Computed values

r2SCAN run on SrAg2Zn (R-3m) finished: calculated energy band gap = 0.0 eV
vdW-DF-C09 run on Ti2Pt2GeSi (P-4m2) finished: reciprocal of the direction-averaged inverse hole effective mass = 0.700 m_0
HSE06+D3 run on BaOBr (C2/m) (remark: without LO-TO splitting) finished: highest-frequency Γ mode without LO–TO splitting = 879 cm⁻¹
r2SCAN run on InGaPoSe2 (Cc) finished: θD^el = 159.6 K
LDA run on In6BiSb2Te2Se (C2/m) (remark: doubtful: it includes the strain energy of another functional's geometry) finished: formation energy from the elements = -0.2 eV per atom
HSE06 run on Sr2Ni2Si5Ge (Amm2), at a pressure of 2 GPa finished: calculated energy band gap = 0.0 eV
LDA run on B2PSb (R3m), uniaxial [11-20] strain of +2% (remark: without LO-TO splitting) finished: highest-frequency Γ mode without LO–TO splitting = 787 cm⁻¹
HSE06 run on Zn3Al2Te6 (R3) finished: calculated lowest direct band-gap energy E_dir = 2.453 eV